{"compound": "Al4PAsSb2", "space_group": "Cm", "system": "(010) surface, 10.4 Å film", "method": "PBEsol", "ionization potential (IP) [eV]": 5.15}
{"compound": "tetragonal ZrTaC₂", "space_group": "P4/nmm, tetragonal", "system": "(100) slab, 8.0 Å film", "method": "vdW-DF-cx", "average DOS within approximately ±0.2 eV of the Fermi level [states/eV per atom]": 0.322}
{"compound": "tetragonal Cr₄Ga", "space_group": "I4/m, tetragonal", "system": "(110) slab, 9.0 Å film", "method": "r2SCAN", "mean nearest-neighbour (NN) spacing [Å]": 2.320, "film thickness measured between the outermost atomic centers [Å]": 8.020, "minimum atomic pair distance r_min [Å]": 2.116}
{"compound": "tetragonal HfTaGe", "space_group": "I4/mmm, tetragonal", "method": "r2SCAN", "average DOS within approximately ±0.4 eV of the Fermi level [states/eV per atom]": 0.415}
{"compound": "orthorhombic Sc₅Co₂Au", "space_group": "Fmmm, orthorhombic", "method": "HSE06", "average DOS within approximately ±0.4 eV of the Fermi level [states/eV per atom]": 0.656}
{"compound": "rhombohedral MgSe₂", "space_group": "R-3m, rhombohedral", "system": "neutral antisite Mg on the Se sublattice (Mg_Se), 24-atom cell", "method": "r2SCAN", "max. displacement of host atoms [Å]": 0.363}
{"compound": "HfFeNiSi2", "space_group": "I-4m2", "system": "Zn substituting for Si, 1 in 10", "method": "r2SCAN", "average DOS within approximately ±0.4 eV of the Fermi level [states/eV per atom]": 0.502}
{"compound": "monoclinic Si₄Ge₃Sn", "space_group": "C2, monoclinic", "system": "C-for-Sn substitution (C_Sn), 1 in 6", "method": "GFN1-xTB (tight binding)", "theoretical ε(lowest unoccupied) − ε(highest occupied) [eV]": 0.153}
{"compound": "tetragonal MgCuAgI₄", "space_group": "I-4, tetragonal", "method": "r2SCAN", "polycrystalline transverse sound velocity [km/s]": 1.264, "Debye temperature derived from elastic moduli [K]": 128.4}
{"compound": "InAl6Sb7", "space_group": "R3m", "method": "PBEsol", "isotropic shear modulus μ (Hill approximation) [GPa]": 27.66, "polycrystalline Young's modulus (Hill) [GPa]": 70.49, "stiffness matrix element C11 [GPa]": 93.85, "stiffness matrix element C12 [GPa]": 33.78}
{"compound": "6H-ZnS", "space_group": "P63mc", "system": "Be substituting for Zn (site 2 of 3), 1 in 18", "lab value": "undoped ZnS (6H, P63mc): band gap 3.84 eV", "method": "HSE06", "theoretical max. energy gap near EF [eV]": 3.534, "theoretical ε(lowest unoccupied) − ε(highest occupied) [eV]": 3.534}
{"compound": "monoclinic NbO₂", "space_group": "P2₁/c, monoclinic", "system": "(001) slab, 10.1 Å film", "method": "r2SCAN", "CBM depth below vacuum [eV]": 4.13}
{"compound": "SrS₂O₆", "system": "nanosheet", "method": "HLE16", "CBM depth below vacuum [eV]": 3.95}
{"compound": "monoclinic PdAu₂Sn₂Sb₂", "space_group": "C2/m, monoclinic", "system": "(110) slab, 11.8 Å film", "method": "PBEsol", "surface energy per unit area [J m-2]": 0.74}
{"compound": "Rb2NaRuF6", "space_group": "Fm-3m", "system": "(110) surface, 6.0 Å film", "method": "PBEsol", "surface energy per unit area [J m-2]": 0.41}
{"compound": "trigonal LaAlSi₂", "space_group": "P-3m1, trigonal", "system": "(11-20) slab, 6.2 Å film", "method": "HISS+SOC", "remark": "doubtful: it includes the strain energy of another functional's geometry", "surface energy per unit area [J m-2]": 0.99}
{"compound": "tetragonal CaIn₂Bi", "space_group": "P4/mmm, tetragonal", "system": "neutral antisite In on the Ca sublattice (In_Ca), 32-atom cell", "method": "HSE06", "average DOS within approximately ±0.4 eV of the Fermi level [states/eV per atom]": 0.393}
{"compound": "tetragonal Sr₂RhPt₃Si₄", "space_group": "P-4m2, tetragonal", "system": "neutral Rh self-interstitial (Rhᵢ), 30-atom cell, from the pure elements", "method": "HSE06", "remark": "doubtful: it includes the strain energy of another functional's geometry", "E_form [eV]": 1.49}
{"compound": "tetragonal Ru₂Rh₃CoAl₆", "space_group": "I4/mmm, tetragonal", "system": "neutral antisite Ru on the Rh sublattice (Ru_Rh) (site 2 of 2), 24-atom cell, from the pure elements", "method": "r²SCAN-L", "remark": "doubtful: it includes the strain energy of another functional's geometry", "E_form [eV]": 0.70}
{"compound": "monoclinic PdNi₃", "space_group": "C2/m, monoclinic", "method": "PBEsol", "B0 [GPa]": 218}
{"compound": "tetragonal Mg₄TiPt₅", "space_group": "P4/mmm, tetragonal", "system": "(110) slab, 6.2 Å film", "method": "PET-OMAD-S (machine-learned potential)", "surface energy per unit area [J m-2]": 1.53}
{"compound": "rhombohedral V₃Cr₂Al₂", "space_group": "R-3m, rhombohedral", "system": "(11-20) slab, 10.5 Å film", "method": "MACE-MPA-0 (machine-learned potential)", "surface energy per unit area [J m-2]": 2.06}
{"compound": "tetragonal Sc₂ZnGa", "space_group": "P4/mmm, tetragonal", "system": "In-for-Ga substitution (In_Ga), 1 in 8", "method": "r2SCAN", "substitutional energy [eV]": 0.42}
{"compound": "Hf3RuZn2", "space_group": "P4/mmm", "system": "(110) surface, 4.6 Å film", "method": "PBEsol", "average DOS within approximately ±0.2 eV of the Fermi level [states/eV per atom]": 1.494}
{"compound": "monoclinic Cd₂Ge₂As₃P", "space_group": "C2, monoclinic", "method": "PBEsol", "formation energy from the elements [eV per atom]": -0.07}
{"compound": "trigonal Cs₂MoF₆", "space_group": "P-3m1, trigonal", "system": "neutral interstitial H atom (Hᵢ), 27-atom cell", "method": "HSEsol", "theoretical max. energy gap near EF [eV]": 3.674, "theoretical ε(lowest unoccupied) − ε(highest occupied) [eV]": 0.118, "total spin moment ms of the cell [Bohr magnetons]": 7, "highest spin moment of any atom [Bohr magnetons]": 1.585}
{"compound": "trigonal ScAg₂InO₄", "space_group": "P-3m1, trigonal", "system": "(11-20) slab, 8.1 Å film", "method": "HSE06", "surface energy per unit area [J m-2]": 0.97}
{"compound": "trigonal Cd₃Zn₃SSe₅", "space_group": "P3m1, trigonal", "system": "Ga-for-Cd substitution (Ga_Cd) (site 3 of 3), 1 in 9", "method": "r2SCAN", "substitutional energy [eV]": 1.09}
{"compound": "tetragonal Ca₂TeF₂", "space_group": "I4/mmm, tetragonal", "system": "La-for-Ca substitution (La_Ca), 1 in 10", "method": "r2SCAN", "total spin moment ms of the cell [Bohr magnetons]": 1, "highest spin moment of any atom [Bohr magnetons]": 0.219}
{"compound": "Nb4W5", "space_group": "I4/mmm", "system": "(100) surface, 14.4 Å film", "method": "LDA", "remark": "doubtful: it includes the strain energy of another functional's geometry", "surface energy per unit area [J m-2]": 4.17}
{"compound": "orthorhombic HfPdSb", "space_group": "Pnma, orthorhombic", "system": "Bi-for-Sb substitution (Bi_Sb), 1 in 8", "method": "r2SCAN", "substitutional energy [eV]": 1.07}
{"compound": "tetragonal Mn₂Fe₅Co", "space_group": "I4/mmm, tetragonal", "system": "Ni-for-Co substitution (Ni_Co), 1 in 4", "method": "PBEsol", "substitutional energy [eV]": 0.27}